Calculated properties

At the EAM (force field) level, intermetallic Ti3Al5 (Fmm2) (remark: doubtful: it relaxed to a cell whose proportions differ from the given one's by over 8%) shows a bulk modulus K of 49 GPa. According to DFT (LDA), AuGaS2 (Cc) has a bulk modulus K of 44 GPa. According to DFT-PBEsol, Rb4H3I (Pm-3m) has a bulk modulus K of 12 GPa. According to PET-OMat-S (machine-learned potential), Ba2TiS2Te2 (I4/mmm) has a bulk modulus K of 41 GPa. At the MACE-MPA-0 (machine-learned potential) level, intermetallic NbPd6Sn (P4/mmm) shows a bulk modulus K of 160 GPa. At the MACE-MPA-0 (machine-learned potential) level, Zr2In2N (R-3m) shows a bulk modulus K of 109 GPa. At the DFT-PBEsol level, Sc4Zr2Al2ON (I4/mmm) shows a bulk modulus K of 126 GPa. According to PET-OMAD-S (machine-learned potential), the titanium vanadium silicide TiVSi2 (P2/m) has a bulk modulus K of 153 GPa. According to SevenNet-0 (machine-learned potential), Cs2Ag2SeTe (P4mm) has a bulk modulus K of 22 GPa. According to DFT-PBEsol, RbNaBe2P2 (P4mm) has a bulk modulus K of 28 GPa. At the PET-OMAD-S (machine-learned potential) level, the calcium iridium ruthenium silicide CaIrRuSi2 (I-4m2) shows a bulk modulus K of 129 GPa. At the DFT-HSE06 level, intermetallic Ba2Ag (I4/mcm) shows a bulk modulus K of 14 GPa. According to Stillinger-Weber (force field), Hg6SSe5 (P3m1) has a bulk modulus K of 54 GPa. According to DFT-HSE06, La6P4TeSe (C2/m) has a bulk modulus K of 74 GPa. At the MACE-MPA-0 (machine-learned potential) level, the magnesium zinc cadmium selenide MgZnCdSe3 (P1) shows a bulk modulus K of 46 GPa. According to MACE-MPA-0 (machine-learned potential), the lutetium tungsten oxide LuWO4 (Cmmm) has a bulk modulus K of 182 GPa.